First-principles data

Within PBE0, Cs2AsF5 in I4mm, #107 is found to have a formation energy of -2.6 eV/atom.

Within r2SCAN, cubic perovskite SrRuO3 is found to have a formation energy of -2.0 eV/atom.

NaLi2Sb in Fm-3m was studied in HSE06, where its V/N equals 20 Å^3/atom.

Within HSE06, Na2BaAs2 (sodium barium arsenide) in I4/mmm, #139 is found to have a theoretical bandgap energy of 0.1 eV.

BaPb2TeO8 in C2/m, #12 was studied in r2SCAN, where its V/N equals 17 Å^3/atom.

Within r2SCAN, Fe2BeB2 in P4/mbm is found to have a ρ of 6.04 g/cm³, a cohesive energy of the solid of 5.41 eV/atom and an electronic density of states at the Fermi level N(EF) of 0.255 per eV per atom.

Within HSE06, RbGeI3 in Pna2_1, #33 is found to have a theoretical smallest direct gap of 1.96 eV.

VO (vanadium oxide) in Cm, #8 (transition: Néel) was studied in r2SCAN+U linear response, where its Weiss constant θ from linear-response Jij equals -1759 K.

Within r2SCAN+rVV10, CsLuO2 in P4/nmm is found to have a ρ of 6.91 g/cm³ and a cohesive energy of the solid of 5.67 eV/atom. Experimentally, CsLuO2 (phase not stated) has a density of 7.8 g/cm³.

NaAuF4 (sodium gold fluoride) in P4/mcc, #124 was studied in HSE06, where its theoretical smallest direct gap equals 4.08 eV.

tetragonal CuCr2O4 in I4_1/amd, #141 (transition: Curie) was studied in r2SCAN, where its energy of the spin-disordered state relative to the magnetically ordered state equals 34 meV per spin, its fraction of the local moment magnitude retained in the spin-disordered state equals 99 % and its pressure change on spin disordering equals -0.1 GPa.

Within HSE06, Li3NbO4 (lithium niobium oxide) in Pnma, #62 is found to have a theoretical smallest direct gap of 6.88 eV, a ρ of 3.17 g/cm³ and a decomposition energy ΔEd (compound minus competing phases) of 6 meV/atom.

Within r2SCAN, Cs2Be2O3 in P21/c is found to have a formation energy of -2.2 eV/atom.

the Ac-Cu-Sn compound AcCuSn in P6_3/mmc, #194 was studied in r2SCAN, where its ρ equals 8.27 g/cm³, its cohesive energy of the solid equals 4.19 eV/atom and its electronic density of states at the Fermi level N(EF) equals 0.185 per eV per atom.

Within r2SCAN, PtRhO4 (platinum rhodium oxide) in Cmmm, #65 is found to have a theoretical bandgap energy of 0.0 eV.

Within r2SCAN+rVV10, PaPo2 in P4/nmm, #129 (spin polarization neglected) is found to have a V/N of 32 Å^3/atom.

Within r2SCAN, CoSbSe in P2_13, #198 (spin polarization neglected) is found to have a formation energy of -0.3 eV/atom.

NaNiF3 (sodium nickel fluoride) in Pnma, #62 was studied in r2SCAN+U, where its ρ equals 4.08 g/cm³ and its decomposition energy ΔEd (compound minus competing phases) equals -20 meV/atom.

Within r2SCAN, ordered Mg0.5Zn0.5Co2 in F-43m, #216 is found to have a ρ of 7.10 g/cm³, a cohesive energy of the solid of 3.61 eV/atom and an electronic density of states at the Fermi level N(EF) of 0.699 per eV per atom.

Within HSE06, RbAgFeF6 (rubidium silver iron fluoride) in P4/nmm, #129 is found to have an Eg^HSE06 of 2.36 eV.

Within r2SCAN, Sr2NiIrO6 (strontium nickel iridium oxide) in I4/m, #87 is found to have a formation energy of -1.9 eV/atom.

Within r2SCAN, Re2Be3B (rhenium beryllium boride) in P6_3/mmc, #194 is found to have a V/N of 9 Å^3/atom.

Within r2SCAN, the Fe-Rh-Zn compound FeRh2Zn in Fm-3m, #225 is found to have a largest atomic magnetic moment of 3.38 μB, a net magnetization of 0.97 T, a spin polarization ratio at the Fermi energy (absolute value) of 18 % and a ferromagnetic stabilization energy relative to the lowest competing magnetic order of 203.3 meV per magnetic atom.

FeWF6 (iron tungsten fluoride) in P-1, #2 was studied in r2SCAN+U, where its theoretical smallest direct gap equals 2.00 eV.